Task: estimate the r2SCAN result for the Cu<sub>i</sub><sup>×</sup> defect in NaBaGaF<sub>6</sub> [P312] (supercell size: 27 atoms).
Answer: net spin magnetic moment per cell 1 μ_B and maximum local spin moment 0.462 μ_B

Q: What does PBEsol+SOC give for the C<sub>i</sub><sup>×</sup> defect in SnSi<sub>6</sub>C<sub>7</sub> [R3] (supercell size: 28 atoms)?
A: The net spin magnetic moment per cell is 2 μ_B, the maximum local spin moment is 0.348 μ_B and the max. abs. orbital moment on a single atom is 0.000 μ_B.

Q: What does BLYP give for the Al<sub>Sn</sub> defect in Ba<sub>2</sub>TiSnO<sub>6</sub> [Fm-3m] (on 1 of 4 sublattice sites) (remark: doubtful)?
A: The net spin magnetic moment per cell is 0.005 μ_B and the maximum local spin moment is 0.001 μ_B.

Q: What does HSE06 give for the Nb<sub>U</sub> defect in USiS [P4/nmm] (on 1 of 8 sublattice sites)?
A: The net spin magnetic moment per cell is 14.97 μ_B and the maximum local spin moment is 1.910 μ_B.

Q: What does PBEsol give for the In<sub>Cd</sub> defect (site 2 of 3) in ZnCdTe<sub>2</sub> [P3m1] (In doping level: 16.7%) (remark: doubtful)?
A: The net spin magnetic moment per cell is 0.110 μ_B and the maximum local spin moment is 0.024 μ_B.

Q: What does PBEsol give for the Hf<sub>Nb</sub> defect (6-fold site) in LuAlNb<sub>2</sub>O<sub>8</sub> [P1] (on 1 of 6 sublattice sites) (remark: doubtful: it relaxed to a cell whose proportions differ from the given one's by over 8%)?
A: The net spin magnetic moment per cell is 1 μ_B and the maximum local spin moment is 0.445 μ_B.

Task: estimate the r2SCAN+rVV10 result for Te substituting for I (next to 2 Cd) in CdZnI4 [P-4m2] (1 in 16).
Answer: net spin magnetic moment per cell 1 μ_B and maximum local spin moment 0.523 μ_B

Q: What does r2SCANh give for a neutral Si vacancy (site 1 of 3) in Ti4Pt4GeSi3 [R3m] (36-atom cell)?
A: The net spin magnetic moment per cell is 2 μ_B and the maximum local spin moment is 0.274 μ_B.

Q: What does vdW-DF2 give for the V<sub>Ag</sub><sup>×</sup> defect in BaAg<sub>2</sub>F<sub>8</sub> [I422] (supercell size: 33 atoms)?
A: The net spin magnetic moment per cell is 2.999 μ_B and the maximum local spin moment is 0.664 μ_B.

Task: estimate the r2SCAN result for the Re<sub>Pb</sub> defect in tetragonal lead titanate [P4mm] (on 1 of 8 sublattice sites).
Answer: net spin magnetic moment per cell 3 μ_B

Task: estimate the PBEsol+SOC result for the Ge<sub>O</sub> defect (site 3 of 4) in TaVO<sub>5</sub> [Pnma] (on 1 of 20 sublattice sites).
Answer: net spin magnetic moment per cell 1.997 μ_B and max. abs. orbital moment on a single atom 0.082 μ_B

Q: What does PBEsol give for the Sc<sub>Zr</sub> defect in zirconium germanate [C2/c] (on 1 of 4 sublattice sites) (remark: doubtful: it relaxed to a cell whose proportions differ from the given one's by over 8%)?
A: The net spin magnetic moment per cell is 0.998 μ_B and the maximum local spin moment is 0.075 μ_B.